Q: What does DFT (PBEsol) give for NbMoWTiO8 (Pm)?
A: The density is 6.889 g/cm³, the mean distance to the nearest neighbour is 1.956 Å, the lattice constant a is 4.838 Å, the lattice constant b is 2.819 Å, the lattice constant c is 9.696 Å and the β of the conventional cell is 91.25 °.